rigid-ion Morse (force field) run on inverse spinel dizinc stannate [Imma] finished: volume = 11.3 Å³/atom